[PBEsol ΔSCF on r2SCAN+rVV10 geometries] bare (001) surface of C54-TiSi2, surface Ti atom (bonded to 8 Si, and to Br of the adsorbate; 0.1 Å above the adsorbate-free surface's top heavy atom; one of 2 alike) beside intact adsorbed TiBr4, adsorbate coverage of 0.64 per nm² (remark: its lab check passed, but had no case like this; the thin slab distorts; the surface is metastable, as it has a lower form; partly dissociated, with a bond stretched by over 18%; its calibration, in a metal, may not carry over): Ti 2p3/2 core-level binding energy (CLBE, Fermi-level reference, aligned to one measured peak) = 454.01 eV
[r2SCAN ΔSCF on r2SCAN+rVV10 geometries] bare (110)-oriented surface of rutile-structured TiO2, surface Ti atom (bonded to 5 O, and to O of the adsorbate; 1.0 Å below the adsorbate-free surface's top heavy atom) beside the adsorbed product of the step H2O → OH* + H* (H2O dissociates at a bond to H), adsorbate coverage of 0.87 per nm² (remark: its calibration, in a metal, may not carry over; the product may have lower forms; less sure, as electrons probably drifted into a level that the hole pulls down; less sure for a transition metal in a compound): EB(Ti 2p3/2) (adsorbate-free surface E_vac = 0, calibrated to one experimental line) = 464.05 eV
[r2SCAN ΔSCF] TiN(111)/o-Hf0.5Zr0.5O2/TiN(111) capacitor, Ti atom (bonded to 3 N at 2.07 to 2.11 Å and 1 O at 2.15 Å; 4.1 Å from the defect's centre; in the electrode's outer plane that the polarization points away from) at F on O's site (1.4 Å outside the electrode's outer plane that the polarization points away from) in a stack (remark: atoms' shifts narrowly missed their lab check; one small model of the interface; atoms move off their sites; the stack's own moments are left out): Ti 2p3/2 XPS peak position in binding energy (EF = 0, calibrated to one measured peak) = 454.82 eV, EB(Ti 2p) − mean EB(Ti 2p, defect-free electrode interior) = -0.29 eV
[RPBE ΔSCF on r2SCAN+rVV10 geometries] clean TiN(100) surface, surface Ti atom (bonded to 5 N, and to Si of the adsorbate; 0.1 Å below the adsorbate-free surface's top heavy atom) beside reacted SiI4 (split into I3Si (on Ti) and I (on Ti)), adsorbate coverage of 0.86 per nm² (remark: its lab check passed, but had no case like this; its calibration, in a metal, may not carry over; other products may be lower): Ti 2p3/2 core-level binding energy (CLBE, Fermi-level reference, aligned to one measured peak) = 454.72 eV
[PBEsol ΔSCF on r2SCAN geometries] TiN(001)/m-HfO2(010)/TiN(001) stack with 7.5 extra O atoms per nm², Ti atom (bonded to 5 N at 2.02 to 2.17 Å and 1 O at 2.15 Å; bonded to the added O; 4.4 Å into the electrode from the electrode's other outer plane) at O on N's site (4.4 Å into the electrode from the electrode's outer plane) in a stack (remark: atoms' shifts narrowly missed their lab check; one small model of the interface): Ti 2p3/2 XPS peak position in binding energy (EF = 0, calibrated to one measured peak) = 455.72 eV, EB(Ti 2p) − mean EB(Ti 2p, defect-free electrode interior) = 0.14 eV, initial-state (IS) core-level shift ΔEIS of Ti 2p, with the mean binding energy inside the electrode of the defect-free system taken as zero = 0.19 eV, final-state shift ΔE_final(Ti 2p) from the defect-free electrode-interior average = -0.05 eV